Within r2SCAN meta-GGA, the neutral N self-interstitial in Nb₂Ta₃HfN₆ (No. 156) (48-atom cell, chemical potentials of the pure elements) is found to have an E_form of 4.4 eV. A neutral P vacancy in In₄N₂PAs (No. 111) (32-atom cell, chemical potentials of the pure elements) was studied in HSE06 hybrid DFT (remark: doubtful: it includes the strain energy of another functional's geometry), where its E_form equals 0.9 eV. Within r2SCAN+rVV10, a neutral H interstitial in PbSr₃Te₄ (No. 47) (32-atom cell, chemical potentials of the pure elements) (remark: doubtful: it includes the strain energy of another functional's geometry) is found to have an E_form of 1.7 eV. Within r2SCAN meta-GGA, a neutral Hf vacancy in SnHfS₂ (No. 166) (36-atom cell, chemical potentials of the pure elements) (remark: doubtful: it includes the strain energy of another functional's geometry) is found to have an E_form of 3.3 eV. Within HSE06 hybrid DFT, a neutral Zn vacancy in ZnZrY (No. 63) (36-atom cell, chemical potentials of the pure elements) (remark: doubtful: it includes the strain energy of another functional's geometry) is found to have an E_form of 1.5 eV. A neutral Te vacancy in SrLaAgS2Te (Cmcm) (36-atom cell, from the pure elements) was studied in r2SCAN+rVV10, where its E_form equals 2.5 eV. Within r2SCAN meta-GGA, a neutral Si vacancy (site 3 of 4) in Si₇C₃ (No. 119) (C-rich environment, 50 atoms per supercell) is found to have an E_form of -3.0 eV. Within HSE06 hybrid DFT, a neutral S vacancy (site 2 of 6) in MgCd2S3 (Cm) (36-atom cell, from the pure elements) (remark: doubtful: it includes the strain energy of another functional's geometry) is found to have an E_form of 2.9 eV. Within vdW-DF-cx, a neutral H interstitial in Ga₂CdO₄ (No. 111) (28-atom cell, chemical potentials of the pure elements) (remark: doubtful: it includes the strain energy of another functional's geometry) is found to have an E_form of 0.0 eV. A neutral Se vacancy (site 1 of 3) in Y₄SrSe₅ (No. 166) (30-atom cell, chemical potentials of the pure elements) was studied in PET-MAD-S 1.6 (machine-learned potential), where its E_form equals 3.9 eV. Within HSE06 hybrid DFT, a neutral Cu interstitial in ZnBeS₂ (No. 33) (32-atom cell, chemical potentials of the pure elements) (remark: doubtful: it includes the strain energy of another functional's geometry) is found to have an E_form of 3.8 eV. A neutral Ni antisite on the Cu site (next to 4 Al and 8 Cu) in Al₂Cu₅Ni (No. 123) (32-atom cell, chemical potentials of the pure elements) was studied in DFT (PBEsol), where its E_form equals -0.3 eV. Within PBEsol+D3(BJ), a neutral Se vacancy (next to 4 Cd) in ZnCd₇S₆Se₂ (No. 156) (48-atom cell, chemical potentials of the pure elements) (remark: doubtful: it includes the strain energy of another functional's geometry) is found to have an E_form of 3.0 eV. A neutral O interstitial in Ga3AlP2As2 (Amm2) (32-atom cell, from the pure elements) was studied in HSE06 hybrid DFT (remark: doubtful: it includes the strain energy of another functional's geometry), where its E_form equals -1.8 eV. A neutral N vacancy in InHf₄MgN₂ (No. 187) (32-atom cell, chemical potentials of the pure elements) was studied in SevenNet-l3i5 (machine-learned potential), where its E_form equals 3.5 eV. A neutral Ca vacancy (11-fold site) in Ca9In4N (P-1) (28-atom cell, from the pure elements) was studied in r2SCAN meta-GGA, where its E_form equals 1.8 eV. Within DFT (PBEsol), a neutral Te vacancy (next to 3 Ga) in Ga₅CuTe₈ (No. 111) (28-atom cell, chemical potentials of the pure elements) is found to have an E_form of 2.1 eV. A neutral Se vacancy (site 2 of 10) in Ta3MoVSe10 (R3m) (45-atom cell, from the pure elements) was studied in r2SCAN+rVV10, where its E_form equals 1.2 eV. The neutral Al self-interstitial in Al₆AuBa (No. 123) (32-atom cell, chemical potentials of the pure elements) was studied in DFT (PBEsol), where its E_form equals 1.1 eV. A neutral Ge vacancy (site 2 of 4) in Ge₄Si₁₁C (No. 8) (32-atom cell, chemical potentials of the pure elements) was studied in MS0 (remark: doubtful: it includes the strain energy of another functional's geometry), where its E_form equals 3.5 eV. A neutral Zn vacancy (next to 3 S and 1 Se) in Zn₃CdS₃Se (No. 28) (32-atom cell, chemical potentials of the pure elements) was studied in r2SCAN meta-GGA, where its E_form equals 4.3 eV. Within HSE06 hybrid DFT, a neutral Sc vacancy (site 2 of 2) in Sc2SbS (R3m) (28-atom cell, from the pure elements) (remark: doubtful: it includes the strain energy of another functional's geometry) is found to have an E_form of 2.3 eV. A neutral H interstitial in Cu₄Ni₃ (No. 139) (Cu-rich environment, 35 atoms per supercell) was studied in r2SCAN meta-GGA, where its E_form equals 0.1 eV. A neutral N interstitial in Ba7Bi3O2 (I4/mmm) (24-atom cell, from the pure elements) was studied in DFT (PBEsol), where its E_form equals 0.0 eV.